When rhodium(III) bromide (space group C2/m, #12) is calculated with optB88-vdW//rev-vdW-DF2 (remark: not checked against measurements; has imaginary modes), the harmonic formation enthalpy at 298 K relative to solid Rh and gaseous Br2 at 1 bar is -0.717 eV atom⁻¹. When boron nitride (space group P-6m2, #187) is calculated with RPBE//rev-vdW-DF2 (remark: not checked against measurements), the harmonic formation enthalpy at 298 K relative to α-B and gaseous N2 at 1 bar is -1.076 eV atom⁻¹. We ran RPBE//rev-vdW-DF2 on α-diniobium carbide (space group Pnma, #62) (remark: not checked against measurements) and found that its enthalpy of formation at 298 K (harmonic approximation) is -0.530 eV atom⁻¹. We ran optB88-vdW//rev-vdW-DF2 on trititanium pentoxide (space group C2/m, #12) (remark: not checked against measurements) and found that its harmonic formation enthalpy at 298 K relative to solid Ti and gaseous O2 at 1 bar is -3.218 eV atom⁻¹. When copper iodide (space group P63mc, #186) is calculated with RPBE//rev-vdW-DF2 (remark: not checked against measurements), the harmonic formation enthalpy at 298 K relative to solid Cu and gaseous I2 at 1 bar is -0.143 eV atom⁻¹. When β-Mo8O23 is calculated with optB88-vdW//rev-vdW-DF2 (remark: not checked against measurements; its phonons are doubtful), the harmonic formation enthalpy at 298 K relative to solid Mo and gaseous O2 at 1 bar is -2.144 eV atom⁻¹. We ran RPBE//rev-vdW-DF2 on NiP (space group Pbca) (remark: not checked against measurements) and found that its ΔH_f(298 K) from Ni(s) and P(s, black), harmonic approximation is -0.427 eV atom⁻¹. We ran optB88-vdW//rev-vdW-DF2 on V4Zn5 (space group I4/mmm) (remark: not checked against measurements) and found that its enthalpy of formation at 298 K (harmonic approximation) is -0.047 eV atom⁻¹. We ran r²SCAN+rVV10//rev-vdW-DF2 on dicobalt boride (space group I4/mcm, #140) (remark: not checked against measurements) and found that its enthalpy of formation at 298 K (harmonic approximation) is -0.227 eV atom⁻¹. We ran rev-vdW-DF2 on boron subphosphide (space group R-3m, #166) (remark: not checked against measurements) and found that its enthalpy of formation at 298 K from α-boron and black phosphorus (harmonic approximation) is -0.293 eV atom⁻¹. We ran r²SCAN+rVV10//rev-vdW-DF2 on zinc blende copper(I) chloride (space group F-43m, #216) (remark: not checked against measurements; has imaginary modes) and found that its harmonic formation enthalpy at 298 K relative to solid Cu and gaseous Cl2 at 1 bar is -0.574 eV atom⁻¹. We ran RPBE//rev-vdW-DF2 on RuC (space group P-6m2) (remark: not checked against measurements; has imaginary modes) and found that its enthalpy of formation at 298 K (harmonic approximation) is 0.604 eV atom⁻¹.